Computed values

Within PET-OMat-S (machine-learned potential), SrNiCuAl (R3m) is found to have a heat of formation of -0.31 eV per atom.
Within r²SCAN, AgZnGa6 (P4/mmm) is found to have a heat of formation of 0.13 eV per atom.